Calculations on an O atom (bonded to 2 In and 1 Zn; to 2 In, 1 Ga and 1 Zn without the defect; 3.66 Å from the defect) at interstitial H (charge -1; as a hydroxyl; nearest metals Ga at 2.4 Å, In at 2.6 Å, Ga at 2.7 Å, Zn at 2.8 Å and In at 3.3 Å) in am-InGaZnO4 with LAK on r²SCAN geometries (remark: such values missed their lab check; a learned potential made the glass; it may ionize in a larger cell; metals trap two of the electrons, and in HSE06 such forms are almost never as stable as charge +1) yield a C_Q (e²qQ/h) of ¹⁷O of 4.11 MHz.